Computed values

1. Zn3Zr3N (Fd-3m), Sn at the Zn position (6-fold site), 1 in 12: TM electronic DOS in a window of about ±0.4 eV centered on the Fermi energy 0.623 states/eV per atom
2. Ga5NP3As (11-20) surface (R3m), 7.5 Å film: HISS calculated minimum direct energy gap 2.299 eV
3. GaZnTi (P-6m2), neutral Ga on the Ti site, 36-atom cell, from the pure elements: MACE-MPA-0 (machine-learned potential) formation enthalpy 1.40 eV
4. In4Eu (110) surface (C2/m), 8.8 Å film: PBEsol calculated band gap 0.00 eV
5. Ti3TaC4 (Cmmm), neutral vacancy on the Ti sublattice (site 1 of 2), 32-atom cell, from the pure elements: HSE06 (remark: doubtful: it includes the strain energy of another functional's geometry) formation enthalpy 8.83 eV
6. CaPb2O2Cl2, Sb substituting for Pb in a sheet, 1 in 10: HSEsol (remark: doubtful) CBM depth below vacuum 3.07 eV
7. NiAs-type IrSn (P63/mmc), Bi substituting for Ir, 8.33% Bi: OFR2 electronic DOS in a window of about ±0.4 eV centered on the Fermi energy 0.509 states/eV per atom
8. Al5PdCo4 (101) surface (P4/mmm), 8.3 Å film: r²SCAN magnetic moment 0.34 μ_B/atom